Relaxed structures from a DFT study of interstitial O near the interface of GeO2 on Ge(001)

They can include metastable forms and reference structures, such as a clean host or a free molecule. Learned potentials proposed many of the starting structures, and made any amorphous part.

A periodic cell (Ge124H6O64), relaxed in r2SCAN:
194
Lattice="11.3532 0 0 0 11.3532 0 0.4811 -0.3806 28.5721" pbc="T T T"
H 4.346 9.27 0.049
O 5.028 4.803 0.107
O 5.781 0.584 0.581
O 3.163 2.833 0.818
O 8.579 8.236 0.79
H 11.143 5.434 1.015
Ge 7.207 1.377 1.308
Ge 2.027 7.441 1.289
Ge 9.76 9.482 1.312
Ge 1.966 1.657 1.426
Ge 4.284 4.028 1.514
Ge 10.183 4.364 1.528
Ge 3.863 9.17 1.476
Ge 7.456 7.116 1.659
Ge 8.606 11.202 2.643
Ge 0.186 2.758 2.749
Ge 2.951 5.642 2.742
Ge 0.197 8.408 2.655
Ge 3.056 11.185 2.687
Ge 5.92 2.794 2.833
Ge 5.739 8.367 2.847
Ge 8.749 5.603 3.025
Ge 4.492 1.258 4.149
Ge 10.078 1.274 4.08
Ge 1.532 9.891 4.141
Ge 1.561 4.205 4.186
Ge 7.193 9.87 4.161
Ge 7.267 4.177 4.313
Ge 4.405 6.92 4.266
Ge 10.225 7.055 4.263
Ge 3.032 2.734 5.523
Ge 8.723 2.702 5.595
Ge 2.972 8.433 5.571
Ge 8.688 8.472 5.559
Ge 0.126 11.27 5.58
Ge 5.864 11.265 5.65
Ge 0.215 5.594 5.678
Ge 5.825 5.564 5.699
Ge 1.582 1.346 6.961
Ge 7.301 1.319 7.046
Ge 4.41 4.12 7.046
Ge 10.117 4.152 7.026
Ge 7.286 7.042 7
Ge 4.416 9.831 7.008
Ge 10.083 9.859 7.03
Ge 1.624 7.014 7.065
Ge 2.999 -0.075 8.383
Ge 0.198 2.748 8.435
Ge 5.872 2.743 8.434
Ge 8.688 5.604 8.401
Ge 0.164 8.426 8.43
Ge 5.858 8.43 8.433
Ge 8.699 -0.086 8.481
Ge 3.025 5.57 8.474
Ge 4.417 1.342 9.809
Ge 7.285 4.197 9.826
Ge 10.096 7.002 9.849
Ge 1.611 9.847 9.811
Ge 10.144 1.336 9.874
Ge 1.594 4.152 9.895
Ge 4.471 6.99 9.867
Ge 7.261 9.847 9.88
Ge 5.808 -0.055 11.229
Ge 8.726 2.817 11.235
Ge 3.043 8.446 11.231
Ge 0.227 -0.112 11.252
Ge 3.04 2.726 11.298
Ge 5.866 5.555 11.29
Ge 11.511 5.589 11.275
Ge 8.687 8.413 11.29
Ge 7.226 1.43 12.567
Ge 1.605 7.035 12.626
Ge 1.661 1.243 12.712
Ge 4.448 4.151 12.739
Ge 10.134 4.17 12.744
Ge 7.281 6.954 12.709
Ge 10.16 9.843 12.666
Ge 4.414 9.894 12.671
Ge 8.73 0.073 13.861
Ge 5.992 8.605 13.989
Ge 0.272 2.693 14.066
Ge 2.948 5.58 14.056
Ge 0.249 8.409 14.115
Ge 5.861 2.714 14.165
Ge 8.703 5.6 14.17
Ge 3.019 -0.157 14.262
Ge 7.466 9.988 15.277
Ge 10.153 1.287 15.378
O 4.969 8.188 15.401
Ge 1.659 4.09 15.49
Ge 10.215 6.972 15.546
Ge 4.532 1.206 15.649
Ge 7.291 4.155 15.574
Ge 1.598 9.74 15.744
Ge 4.023 6.757 15.898
Ge 9.222 8.955 16.568
Ge 10.944 10.779 16.722
Ge 9.005 2.897 16.793
Ge 3.333 2.941 16.94
Ge 11.394 5.276 16.875
Ge 6.045 11.074 16.892
Ge 5.64 5.318 16.975
O 10.126 4.135 17.349
Ge 2.849 8.299 17.406
O 4.604 4.005 17.603
H 6.865 0.589 17.846
O 8.395 8.791 18.143
H 0.644 5.716 18.192
O 6.387 6.352 18.22
O 10.84 0.205 18.33
O 8.503 2.154 18.326
Ge 4.7 9.639 18.338
O 2.43 2.459 18.389
O 2.04 7.474 18.799
O 3.961 11.022 19.189
O 10.644 7.545 19.458
O 6.747 3.861 19.573
O 5.482 8.686 19.63
Ge 9.141 8.438 19.682
Ge 8.261 2.991 19.832
Ge 6.335 7.169 19.773
O 1.042 9.82 19.822
Ge 10.996 10.87 19.918
Ge 0.894 8.086 19.97
Ge 2.58 2.908 20.075
O 9.628 3.997 20.21
O 3.839 4.095 20.302
O 1.126 3.733 20.543
O 7.925 7.484 20.472
O 9.598 9.943 20.467
Ge 5.5 4.346 20.725
Ge 3.966 0.16 20.853
O 11.345 0.844 20.961
O 2.827 1.466 21.025
O 5.629 6.075 20.96
O 8.047 1.856 21.143
O 5.588 0.654 21.285
Ge 10.946 3.902 21.351
O 1.207 7.687 21.636
O 3.507 10.156 21.841
Ge 6.57 1.848 22.086
O 10.892 5.465 22.078
O 5.879 3.46 22.187
O 5.678 8.359 22.589
Ge 11.151 1.129 22.675
O 10.645 2.799 22.668
Ge 0.391 6.739 22.866
Ge 4.406 9.454 23.154
O 9.987 0 23.261
O 3.363 2.796 23.544
O 1.222 0.966 23.681
O 6.989 1.453 23.716
O 10.398 7.559 23.672
O 7.678 6.381 23.763
Ge 6.092 7.144 23.81
H 3.9 3.499 23.931
O 4.645 6.115 23.999
O 1.664 6.237 23.964
O 3.206 8.605 24.098
O 5.002 10.793 24.111
Ge 6.536 0.049 24.639
Ge 2.082 2.206 24.566
Ge 3.165 6.927 24.581
Ge 9.208 6.705 24.659
O 7.9 10.302 24.658
Ge 9.489 -0.301 24.919
O 1.014 3.542 24.903
O 10.047 5.234 25.118
O 6.005 8.226 25.201
O 10.482 9.776 25.553
H 9.453 0.943 25.781
O 2.817 1.477 25.975
Ge 11.25 4.301 25.989
O 8.715 7.616 26.082
O 6.378 0.661 26.273
O 3.085 6.735 26.32
O 1.702 10.161 26.493
Ge 7.068 8.016 26.558
O 10.39 2.996 26.797
O 11.781 7.719 26.931
Ge 11.516 9.44 26.892
Ge 2.645 0.145 27.073
O 0.863 5.1 27.222
O 6.361 6.613 27.315
Ge 1.723 6.632 27.445
O 6.897 9.464 27.524
O 4.179 10.772 27.498
O 8.138 4.377 27.64
Ge 5.919 10.942 27.562
Ge 9.358 3.233 28.207
Ge 6.955 5.41 28.447
O 10.798 9.932 28.416
O 1.763 0.685 28.485
O 8.588 1.667 28.505

A periodic cell (Ge124H6O64), relaxed in r2SCAN:
194
Lattice="11.3532 0 0 0 11.3532 0 0.4811 -0.3806 28.5721" pbc="T T T"
O 5.002 4.827 0.102
H 4.344 9.27 0.052
O 5.784 0.564 0.591
O 3.155 2.824 0.818
O 8.569 8.226 0.783
H 11.136 5.426 1.017
Ge 7.208 1.37 1.311
Ge 2.022 7.436 1.284
Ge 9.753 9.471 1.304
Ge 1.963 1.649 1.44
Ge 4.274 4.028 1.507
Ge 10.174 4.357 1.528
Ge 3.854 9.165 1.478
Ge 7.443 7.11 1.656
Ge 8.597 11.189 2.642
Ge 2.936 5.633 2.741
Ge 0.185 8.395 2.652
Ge 3.046 11.175 2.7
Ge 0.172 2.747 2.752
Ge 5.909 2.789 2.827
Ge 5.723 8.355 2.85
Ge 8.734 5.593 3.022
Ge 10.061 1.261 4.084
Ge 1.513 9.878 4.144
Ge 4.482 1.254 4.152
Ge 1.543 4.197 4.186
Ge 7.172 9.863 4.158
Ge 7.251 4.168 4.315
Ge 4.386 6.908 4.271
Ge 10.209 7.044 4.262
Ge 3.011 2.723 5.522
Ge 8.659 8.459 5.549
Ge 8.699 2.687 5.599
Ge 2.949 8.42 5.577
Ge 0.101 11.254 5.585
Ge 5.803 5.547 5.707
Ge 0.193 5.578 5.681
Ge 5.844 11.255 5.656
Ge 1.56 1.334 6.958
Ge 10.095 4.133 7.031
Ge 7.265 7.031 7
Ge 4.389 9.82 7.014
Ge 10.039 9.846 7.025
Ge 7.274 1.31 7.058
Ge 4.382 4.102 7.055
Ge 1.595 7.002 7.072
Ge 2.959 -0.093 8.388
Ge 0.177 2.727 8.441
Ge 8.659 5.585 8.4
Ge 5.836 8.419 8.435
Ge 11.456 8.402 8.421
Ge 8.667 -0.1 8.492
Ge 5.833 2.719 8.455
Ge 3.003 5.561 8.48
Ge 4.378 1.304 9.834
Ge 7.25 4.189 9.826
Ge 1.532 9.831 9.788
Ge 10.121 1.314 9.885
Ge 1.57 4.141 9.895
Ge 4.454 6.982 9.872
Ge 10.055 6.974 9.866
Ge 7.229 9.833 9.896
Ge 8.697 2.805 11.222
Ge 2.956 8.424 11.178
Ge 5.758 -0.104 11.268
Ge 11.528 -0.149 11.285
Ge 3.011 2.719 11.304
Ge 5.864 5.561 11.309
Ge 11.479 5.56 11.287
Ge 8.644 8.39 11.306
Ge 7.203 1.417 12.546
Ge 1.597 6.998 12.622
Ge 1.607 1.253 12.707
Ge 4.436 4.149 12.734
Ge 10.116 9.778 12.71
Ge 4.266 9.85 12.659
Ge 10.076 4.165 12.753
Ge 7.226 6.996 12.766
Ge 8.604 -0.025 13.861
Ge 5.597 8.378 14.024
Ge 5.887 2.739 14.148
Ge 11.535 2.653 14.074
Ge 2.961 5.578 14.079
Ge 0.281 8.38 14.136
Ge 8.71 5.64 14.207
Ge 2.997 -0.095 14.26
Ge 7.067 9.936 15.114
Ge 10.028 1.213 15.384
Ge 1.689 4.01 15.457
Ge 4.579 1.244 15.645
Ge 7.299 4.182 15.588
Ge 10.41 6.808 15.583
Ge 4.253 7.007 15.614
O 8.17 8.618 15.584
Ge 1.594 9.8 15.737
Ge 9.491 8.707 16.746
Ge 10.916 10.767 16.745
Ge 8.969 2.869 16.813
Ge 3.399 2.999 16.904
Ge 11.502 5.111 16.926
Ge 5.662 5.474 16.886
Ge 6.051 11.1 16.928
Ge 2.963 8.389 17.293
O 10.185 4.012 17.361
O 4.505 4.262 17.513
H 7 0.586 17.778
O 6.371 6.446 18.204
O 8.529 8.81 18.236
H 0.708 5.531 18.265
O 10.804 0.152 18.375
O 8.459 2.152 18.358
O 2.571 2.442 18.372
Ge 4.716 9.708 18.409
O 2.109 7.423 18.597
O 3.963 11.072 19.258
O 10.71 7.453 19.433
O 6.739 3.907 19.572
O 5.543 8.756 19.67
O 1.119 9.729 19.675
Ge 8.247 3.027 19.847
Ge 6.366 7.217 19.777
Ge 0.996 7.992 19.84
Ge 9.233 8.373 19.771
Ge 11.092 10.781 19.932
Ge 2.623 2.95 20.042
O 9.624 4.029 20.201
O 3.842 4.173 20.29
O 1.113 3.733 20.4
O 7.963 7.449 20.506
O 9.76 9.829 20.598
Ge 5.502 4.408 20.727
Ge 3.98 0.224 20.917
O 11.526 0.722 20.979
O 5.636 6.134 20.959
O 2.877 1.562 21.067
O 8.047 1.921 21.183
O 5.611 0.695 21.34
Ge 10.98 3.899 21.294
O 1.312 7.604 21.517
O 3.506 10.225 21.901
Ge 6.572 1.917 22.127
O 10.948 5.436 22.073
O 5.87 3.524 22.194
O 10.725 2.76 22.585
O 5.697 8.415 22.587
Ge 11.247 1.1 22.661
Ge 0.464 6.735 22.797
Ge 4.43 9.498 23.187
O 10.042 0.018 23.253
O 3.41 2.827 23.606
O 10.47 7.562 23.608
O 1.29 0.967 23.707
O 7.727 6.433 23.709
O 6.981 1.534 23.762
Ge 6.136 7.184 23.784
O 1.726 6.248 23.911
H 3.936 3.534 24.001
O 4.695 6.145 23.98
O 3.239 8.627 24.12
O 5.029 10.831 24.151
Ge 2.112 2.228 24.601
Ge 9.262 6.736 24.61
Ge 3.209 6.939 24.569
O 7.929 10.359 24.634
Ge 6.564 0.101 24.66
Ge 9.528 -0.271 24.906
O 1.005 3.542 24.89
O 10.064 5.254 25.096
O 6.051 8.249 25.186
O 10.493 9.784 25.542
H 9.508 0.971 25.77
O 2.822 1.514 26.029
Ge 11.25 4.313 25.981
O 8.758 7.638 26.039
O 6.416 0.677 26.306
O 3.106 6.711 26.302
Ge 7.113 8.02 26.541
O 1.708 10.182 26.475
O 10.383 3.011 26.787
O 0.459 7.724 26.891
Ge 11.53 9.443 26.878
Ge 2.661 0.145 27.084
O 0.868 5.105 27.213
O 6.403 6.609 27.279
Ge 1.74 6.632 27.428
O 6.925 9.459 27.519
O 4.199 10.759 27.475
O 8.118 4.354 27.644
Ge 5.938 10.932 27.566
Ge 9.354 3.226 28.205
Ge 6.948 5.409 28.437
O 10.804 9.911 28.406
O 1.773 0.645 28.507
O 8.598 1.654 28.508

A periodic cell (Ge124H6O64, charge -2), relaxed in r2SCAN:
194
Lattice="11.3532 0 0 0 11.3532 0 0.4811 -0.3806 28.5721" pbc="T T T"
H 4.346 9.263 0.049
O 4.975 4.864 0.14
O 5.959 0.307 0.513
O 3.141 2.839 0.845
O 8.576 8.278 0.787
H 11.137 5.427 1.008
Ge 7.229 1.303 1.257
Ge 2.038 7.408 1.264
Ge 9.778 9.495 1.316
Ge 1.941 1.664 1.454
Ge 4.273 4.034 1.531
Ge 10.16 4.363 1.503
Ge 3.843 9.167 1.471
Ge 7.416 7.14 1.563
Ge 0.199 8.381 2.638
Ge 3.027 11.175 2.692
Ge 8.621 11.199 2.671
Ge 5.91 2.74 2.78
Ge 0.158 2.774 2.763
Ge 2.94 5.641 2.769
Ge 5.724 8.364 2.834
Ge 8.692 5.612 2.962
Ge 4.466 1.253 4.144
Ge 10.066 1.284 4.107
Ge 1.507 9.876 4.142
Ge 1.531 4.214 4.205
Ge 10.174 7.046 4.232
Ge 7.172 9.866 4.165
Ge 7.24 4.159 4.27
Ge 4.396 6.925 4.279
Ge 3.003 2.731 5.532
Ge 8.687 2.712 5.6
Ge 2.95 8.436 5.583
Ge 8.657 8.46 5.566
Ge 0.109 11.264 5.593
Ge 5.807 5.541 5.697
Ge 0.162 5.603 5.679
Ge 5.832 11.264 5.654
Ge 1.556 1.345 6.986
Ge 10.073 4.16 7.042
Ge 7.25 7.03 7.021
Ge 4.38 9.841 7.028
Ge 10.052 9.857 7.034
Ge 7.261 1.329 7.055
Ge 4.378 4.113 7.061
Ge 1.578 7.024 7.069
Ge 2.964 -0.074 8.426
Ge 8.647 5.599 8.443
Ge 8.659 -0.088 8.479
Ge 5.827 2.735 8.473
Ge 0.154 2.755 8.451
Ge 2.985 5.579 8.473
Ge 5.814 8.435 8.455
Ge 11.478 8.435 8.455
Ge 4.383 1.326 9.873
Ge 10.084 1.338 9.882
Ge 1.55 4.177 9.901
Ge 7.225 4.198 9.874
Ge 4.405 7.007 9.888
Ge 10.05 7.019 9.881
Ge 1.562 9.854 9.857
Ge 7.229 9.857 9.899
Ge 5.79 -0.081 11.302
Ge 11.503 -0.099 11.281
Ge 2.994 2.761 11.31
Ge 8.657 2.785 11.272
Ge 5.812 5.599 11.322
Ge 11.477 5.619 11.299
Ge 2.976 8.44 11.292
Ge 8.634 8.426 11.33
Ge 1.594 1.286 12.697
Ge 7.182 1.411 12.675
Ge 10.064 4.194 12.713
Ge 1.524 7.059 12.725
Ge 4.418 9.823 12.741
Ge 10.094 9.851 12.719
Ge 4.379 4.208 12.759
Ge 7.206 7.008 12.773
Ge 8.623 -0.031 13.998
Ge 11.546 2.755 14.042
Ge 2.935 5.65 14.146
Ge 3.006 -0.12 14.159
Ge 5.799 2.807 14.193
Ge 8.642 5.597 14.167
Ge 5.788 8.423 14.235
Ge 11.496 8.459 14.215
Ge 10.039 1.393 15.366
Ge 1.541 4.169 15.516
Ge 7.308 9.914 15.473
Ge 4.387 1.317 15.573
Ge 7.172 4.273 15.645
Ge 10.041 7.017 15.585
Ge 4.259 7.058 15.688
Ge 1.605 9.869 15.659
Ge 11.204 -0.197 16.737
Ge 5.894 -0.075 16.846
Ge 8.866 2.962 16.789
Ge 3.196 3.004 16.927
Ge 11.259 5.343 16.88
Ge 8.711 8.562 16.919
O 10.302 9.68 16.931
Ge 5.547 5.507 17.062
O 4.565 4.038 17.298
O 9.963 4.223 17.327
O 7.06 7.573 17.323
Ge 2.903 8.461 17.264
H 6.722 0.813 17.774
H 0.536 5.676 18.211
O 8.46 2.158 18.318
Ge 4.589 9.878 18.318
O 11.299 0.529 18.359
O 2.514 2.586 18.503
O 2.099 7.427 18.529
O 5.605 6.039 18.792
Ge 6.553 7.511 19.03
O 3.866 -0.196 19.295
Ge 9.302 8.495 19.257
O 5.547 8.893 19.43
O 10.72 7.439 19.485
O 1.187 9.712 19.614
O 7.114 4.097 19.761
Ge 0.996 7.986 19.804
Ge 11.239 10.877 19.787
Ge 8.463 2.987 19.863
O 10.038 3.697 20.069
O 7.96 7.643 20.074
O 9.742 10.013 20.099
Ge 2.866 3.067 20.157
O 4.185 4.191 20.216
O 1.463 3.912 20.765
Ge 5.784 4.497 20.875
Ge 4.051 0.227 20.972
O 0.369 0.628 21.029
O 8.201 1.811 21.13
O 3.099 1.667 21.167
O 5.75 0.515 21.31
Ge 11.186 3.833 21.369
O 5.986 6.072 21.524
O 1.319 7.543 21.473
O 3.48 10.317 22.006
Ge 6.713 1.767 22.055
O 10.884 5.367 22.103
O 5.965 3.321 22.182
O 5.551 8.399 22.355
O 10.838 2.67 22.624
Ge 11.363 1.008 22.683
Ge 0.396 6.728 22.744
O 10.168 -0.115 23.236
Ge 6.014 6.859 23.183
Ge 4.434 9.428 23.191
O 7.712 6.259 23.526
O 10.384 7.557 23.511
O 7.143 1.36 23.688
O 3.48 2.886 23.694
O 1.373 0.942 23.784
O 4.475 5.989 23.759
H 3.78 3.782 23.907
O 1.585 6.298 23.957
O 3.182 8.604 24.099
O 5.077 10.703 24.231
Ge 9.157 6.665 24.441
Ge 3.164 6.901 24.486
Ge 6.633 -0.008 24.62
Ge 2.149 2.272 24.618
O 7.984 10.229 24.614
O 5.931 7.914 24.766
O 1.023 3.572 24.883
Ge 9.574 10.971 24.864
O 10.039 5.252 25.053
O 10.518 9.694 25.576
H 9.54 0.88 25.703
Ge 11.227 4.338 25.929
O 8.613 7.546 25.878
O 2.817 1.578 26.082
O 3.088 6.689 26.247
Ge 6.902 7.843 26.172
O 6.485 0.61 26.264
O 1.723 10.207 26.514
O 10.376 3.024 26.754
Ge 11.555 9.455 26.926
Ge 2.646 0.199 27.107
O 6.279 6.481 27.097
O 0.472 7.747 27.066
O 0.828 5.11 27.201
O 6.632 9.254 27.206
Ge 1.764 6.598 27.398
Ge 5.932 10.838 27.468
O 8.075 4.309 27.648
O 4.185 10.884 27.588
Ge 9.353 3.219 28.172
Ge 6.903 5.436 28.333
O 10.804 9.975 28.433
O 1.731 0.689 28.524
O 8.631 1.632 28.491

A periodic cell (Ge124H6O64, charge -2), relaxed in r2SCAN:
194
Lattice="11.3532 0 0 0 11.3532 0 0.4811 -0.3806 28.5721" pbc="T T T"
O 5.009 4.835 0.138
H 4.362 9.282 0.051
O 5.928 0.343 0.482
O 3.154 2.833 0.846
O 8.593 8.273 0.789
H 11.149 5.42 1.013
Ge 7.217 1.308 1.236
Ge 2.042 7.42 1.259
Ge 9.787 9.494 1.329
Ge 1.951 1.66 1.448
Ge 4.285 4.03 1.532
Ge 10.169 4.358 1.506
Ge 3.856 9.172 1.471
Ge 7.431 7.138 1.571
Ge 0.207 8.379 2.647
Ge 3.034 11.173 2.696
Ge 8.613 11.201 2.657
Ge 5.916 2.735 2.785
Ge 0.166 2.765 2.762
Ge 2.946 5.642 2.756
Ge 5.733 8.36 2.836
Ge 8.705 5.607 2.97
Ge 4.476 1.247 4.149
Ge 10.068 1.274 4.101
Ge 1.515 9.87 4.149
Ge 1.544 4.209 4.199
Ge 10.189 7.039 4.241
Ge 7.181 9.864 4.163
Ge 7.25 4.151 4.273
Ge 4.403 6.917 4.275
Ge 3.014 2.727 5.533
Ge 8.697 2.701 5.602
Ge 2.96 8.425 5.586
Ge 8.668 8.46 5.566
Ge 0.109 11.254 5.595
Ge 5.814 5.532 5.697
Ge 0.178 5.592 5.682
Ge 5.842 11.255 5.658
Ge 1.563 1.336 6.979
Ge 10.088 4.146 7.041
Ge 7.263 7.024 7.011
Ge 4.392 9.828 7.029
Ge 7.271 1.317 7.06
Ge 4.389 4.104 7.07
Ge 1.591 7.012 7.075
Ge 10.056 9.85 7.05
Ge 2.972 -0.084 8.415
Ge 8.66 5.591 8.429
Ge 8.663 -0.093 8.502
Ge 0.168 2.74 8.451
Ge 5.838 2.719 8.48
Ge 2.997 5.568 8.487
Ge 5.831 8.421 8.452
Ge 11.487 8.418 8.462
Ge 4.386 1.306 9.874
Ge 10.102 1.336 9.898
Ge 1.563 4.151 9.909
Ge 7.247 4.192 9.864
Ge 4.435 6.994 9.894
Ge 10.063 6.99 9.885
Ge 1.576 9.845 9.851
Ge 7.227 9.84 9.914
Ge 5.77 -0.104 11.321
Ge 11.528 -0.11 11.286
Ge 3.006 2.737 11.322
Ge 8.685 2.809 11.279
Ge 5.834 5.571 11.325
Ge 11.485 5.58 11.312
Ge 3.002 8.439 11.28
Ge 8.644 8.399 11.324
Ge 7.176 1.431 12.625
Ge 1.604 1.274 12.725
Ge 1.578 7.018 12.683
Ge 10.111 9.825 12.697
Ge 4.4 4.179 12.767
Ge 10.084 4.188 12.784
Ge 7.227 6.979 12.775
Ge 4.382 9.814 12.793
Ge 8.617 -0.015 13.907
Ge 11.561 2.708 14.108
Ge 2.963 5.624 14.149
Ge 5.823 2.782 14.2
Ge 8.65 5.606 14.235
Ge 5.76 8.349 14.217
Ge 11.554 8.402 14.152
Ge 2.966 -0.125 14.25
Ge 7.29 9.891 15.33
Ge 10.055 1.275 15.391
Ge 1.609 4.134 15.54
Ge 4.435 1.294 15.617
Ge 10.147 7.008 15.622
Ge 7.177 4.243 15.675
Ge 4.301 6.967 15.73
Ge 1.54 9.796 15.728
Ge 9.142 9.015 16.605
Ge 10.894 10.802 16.746
Ge 5.973 -0.137 16.839
Ge 8.881 2.896 16.764
Ge 11.319 5.282 16.924
Ge 3.315 3.036 16.968
Ge 5.731 5.595 17.183
O 4.689 4.052 17.328
O 10.015 4.146 17.262
Ge 2.959 8.424 17.257
O 6.978 7.092 17.407
H 6.844 0.732 17.741
O 8.474 2.126 18.308
H 0.535 5.573 18.294
O 8.557 9.205 18.276
Ge 4.682 9.816 18.323
O 10.874 0.144 18.401
O 2.516 2.574 18.486
O 2.115 7.408 18.522
O 5.528 5.96 19.028
Ge 6.603 7.398 19.119
O 3.938 -0.254 19.28
O 10.726 7.547 19.251
O 5.665 8.847 19.43
O 7.119 4.119 19.656
Ge 9.292 8.481 19.688
O 1.22 9.713 19.669
Ge 8.433 2.989 19.833
Ge 1.013 7.979 19.77
Ge 11.21 10.781 19.953
O 10.007 3.708 20.05
Ge 2.826 3.049 20.154
O 4.058 4.246 20.215
O 8 7.446 20.221
Ge 5.72 4.616 20.677
O 9.898 9.816 20.655
O 1.407 3.857 20.771
Ge 4.065 0.207 20.955
O 11.701 0.696 21.013
O 3.086 1.631 21.132
O 8.162 1.84 21.121
O 5.746 0.514 21.337
Ge 11.132 3.832 21.366
O 1.241 7.514 21.437
O 5.988 6.093 21.534
Ge 6.646 1.856 22.014
O 5.892 3.396 21.995
O 3.479 10.303 21.991
O 10.838 5.383 22.073
O 5.559 8.414 22.374
O 10.789 2.69 22.643
Ge 11.387 1.054 22.697
Ge 11.713 6.719 22.75
Ge 5.998 6.85 23.181
Ge 4.432 9.441 23.198
O 10.242 -0.104 23.267
O 7.698 6.259 23.537
O 10.354 7.565 23.505
O 1.429 1.009 23.75
O 7.026 1.494 23.678
O 3.52 2.943 23.687
O 4.447 5.989 23.746
H 3.795 3.861 23.837
O 1.567 6.312 23.944
O 3.168 8.614 24.091
O 5.056 10.72 24.242
Ge 9.135 6.671 24.451
Ge 3.152 6.911 24.478
O 7.957 10.33 24.533
Ge 6.595 0.081 24.583
Ge 2.19 2.333 24.608
O 5.898 7.892 24.78
Ge 9.55 -0.33 24.863
O 1.035 3.608 24.88
O 10.047 5.267 25.04
O 10.404 9.722 25.643
H 9.514 0.946 25.68
Ge 11.23 4.359 25.929
O 8.589 7.55 25.884
O 2.843 1.629 26.077
O 6.466 0.652 26.248
O 3.08 6.689 26.237
Ge 6.878 7.85 26.179
O 1.649 10.312 26.43
O 10.388 3.037 26.751
Ge 11.535 9.499 26.919
O 0.494 7.795 27.019
Ge 2.64 0.233 27.074
O 6.263 6.51 27.141
O 0.806 5.148 27.206
O 6.638 9.287 27.183
Ge 1.757 6.629 27.39
Ge 5.914 10.861 27.433
O 4.162 10.859 27.53
O 8.103 4.343 27.632
Ge 9.36 3.231 28.166
Ge 6.916 5.439 28.341
O 1.745 0.698 28.512
O 8.622 1.649 28.478
O 10.848 9.984 28.467
